First-principles data

- pristine Ru(0001), reaction [C4H10O3P]H* + Hf(NEtMe)4 → [C4H10O3P]Hf(NEtMe)3* + HNEtMe (Hf(NEtMe)4 = tetrakis(ethylmethylamido)hafnium) at a full inhibitor layer of butylphosphonic acid (bound by BuPO3H2 → PC4H10O3* + ½ H2; 5.7 per nm²), surface cell area 1.57 nm², p = 10 Pa: transition-state theory on rev-vdW-DF2//r2SCAN+rVV10 (remark: not checked against measurements; a lower path may exist; from a constrained structure, not a true saddle; the final products' energy is unknown; the reference layer relaxed to a lower form; with estimated vibrations) base-10 logarithm of the per-site net rate in s⁻¹ at 150 °C, assuming no competing reactions -84.9, base-10 logarithm of the per-site net rate in s⁻¹ at 250 °C, assuming no competing reactions -70.0, base-10 logarithm of the per-site net rate in s⁻¹ at 350 °C, assuming no competing reactions -59.9
- 1,3-dimethylimidazol-2-ylidene adsorbed on Si0.5Ge0.5(100)-(2×1), with one H on each dimer atom, molecular adsorption, coverage 0.82 nm⁻²: r2SCAN+rVV10 (remark: one random arrangement of the alloy; at best metastable, as a reacted form is lower in r2SCAN+rVV10; a bond of the surface opens) adsorption-induced deformation energy of the surface 2.70 eV, E(adsorbate in adsorbed geometry) − E(relaxed free adsorbate) 0.14 eV, ΔE_int of the deformed adsorbate and slab -3.59 eV, non-local dispersion part of the adsorption energy -0.42 eV
- MoSi2 (space group I4/mmm), interstitial Ta: optB86b-vdW on r2SCAN geometries (remark: not checked against measurements; may not be converged with the cell's size; it pushes an atom of Mo off its site) Ta defect formation energy (reference: elemental bulk Ta) 7.01 eV
- m-hafnium(IV) oxide, complex of substitutional titanium on the hafnium site and the nitrogen interstitial, charge +3, C1 symmetry, local vibrational mode: the 2nd highest of 2: PBEsol at r2SCAN's lattice (remark: its lab check passed, but had no case like this; the structure may be metastable in r2SCAN; may lie within the host's longitudinal optical band) harmonic mode frequency ω at a supercell size of 96 sites 845 1/cm
- hexagonal zirconium boride (ZrB2) (space group P6/mmm, No. 191), structure type AlB2, shear plane (0001), shear direction [1-100], other σ_ij = 0: r²SCAN (remark: past the first instability in r2SCAN) energy increase ΔE relative to the unsheared crystal at 24.5% shear strain 404.6 meV/atom, energy increase ΔE relative to the unsheared crystal at 28% shear strain 499.8 meV/atom, energy increase ΔE relative to the unsheared crystal at 31.5% shear strain 594.2 meV/atom
- β-Si3N4(0001) surface terminated with 6.0 Si-H and 6.0 NH groups per nm², reaction N-H* + RuO4 → N-RuO3(OH)*, simulation cell cross-section 1.50 nm²: HSE06-D3(BJ)//r2SCAN+rVV10 (remark: r2SCAN+rVV10 missed its lab check on barriers; an electron probably moves on adsorption) E_a from the adsorbed state 1.58 eV
- Ru(0001)/a-SiO2/Ru(0001) (+1.1 O/nm²), Si atom (bonded to 3 O at 1.62 to 1.67 Å and 1 Si at 2.49 Å; 1.3 Å from the defect's centre; 2.9 Å into the amorphous SiO2 from the electrode's outer plane) at an O vacancy (3.8 Å into the amorphous SiO2 from the electrode's outer plane) in a stack: LAK ΔSCF on r2SCAN geometries (remark: atoms' shifts narrowly missed their lab check; one small model of the interface; the shift's zero is unsure by a few tenths of an eV; the frozen core made Si's shifts 12% too large in test molecules) Si 2p core-level shift (CLS) referenced to the average binding energy 3 to 5.5 Å from the metal in amorphous SiO2 with the defect absent -2.19 eV
- aqueous conversion of [Cu(C2F3O2)(H2O)3] (distorted tetrahedral, singlet, ligand bound by 1 carboxyl O) to [Cu(C2F3O2)(H2O)2] (T-shaped, singlet, ligand bound by 1 carboxyl O), balanced by liquid water; ligand, in any protonation state: trifluoroacetate: LC-ωPBE-D3(BJ)/SMD//B3LYP-D4 with no outer waters (remark: not checked against measurements) standard Gibbs energy change at 25 °C -11.2 kJ mol⁻¹